crystal & symmetry & system & theory & result \\
\hline
orthorhombic IrPdSi$_{2}$ & Pmn2$_{1}$, no. 31 & - & r2SCAN & density 10.15 g/cm³; mean distance to the nearest neighbour 2.397 Å; lattice constant a 3.510 Å; lattice constant b 5.447 Å; lattice constant c 6.070 Å; mean distance from the Pd site to its 10 nearest neighbours 2.653 Å \\
orthorhombic Sc$_{2}$HfO$_{5}$ & Cmc2$_{1}$, no. 36 & at the lattice parameters of Sc$_{2}$TiO$_{5}$ & PBE & calculated band gap 4.8 eV \\
hexagonal ordered Ge$_{0.75}$Si$_{0.25}$ & P6$_{3}$mc, no. 186 & +4.5% shear deformation between [0001] and [1$\bar{1}$00] & PET-MAD-S 1.6 (machine-learned potential) & lowest optical phonon at the zone centre (negative if imaginary) 53.37 cm⁻¹ \\
MgPbBi2 & P4/mmm & +2.4% biaxial strain in the (001) plane & PBEsol & lattice constant a 4.120 Å; lattice constant c 6.777 Å; density 9.376 g/cm³; mean distance to the nearest neighbour 3.247 Å; shortest distance from Pb to its first shell of neighbours 3.389 Å; longest distance from Pb to its first shell of neighbours 3.433 Å \\